According to ωB97M-V//ωB97X-D3(BJ), the gas-phase dissociation GeH(vinyl) → Ge(vinyl) + H (remark: not checked against measurements) has a BDE(0 K) of 2.94 eV.